gaseous SF5Br, name: bromopentafluorosulfur by ωB97X-D3(BJ) → centre-to-ligand S–F distance 1.583 angstrom, distance between the sulfur and bromine atoms 2.224 angstrom, smallest angle subtended at sulfur by its bromine and fluorine neighbours 91 degrees, largest angle subtended at S by Br and F 180 degrees, smallest F–S–F bond angle 89 degrees, largest ∠F–S–F 179 degrees
gaseous SF2Cl⁺, singlet, cation of: chlorodifluorosulfur by ωB97X-D3(BJ) → centre-to-ligand S–F distance 1.524 angstrom, distance between the sulfur and chlorine atoms 1.918 angstrom, Cl–S–F angle 102 degrees, ∠F–S–F 99 degrees
gaseous FSO3H, name: fluorosulfonic acid by ωB97X-D3(BJ) → distance between the sulfur and fluorine atoms 1.558 angstrom, shortest S–O bond distance 1.415 angstrom, largest sulfur–oxygen bond length 1.568 angstrom, length of the O–H bond 0.969 angstrom
gaseous SF2⁺, doublet, cation of: sulfur difluoride by ωB97X-D3(BJ) → centre-to-ligand S–F distance 1.508 angstrom, ∠F–S–F 102 degrees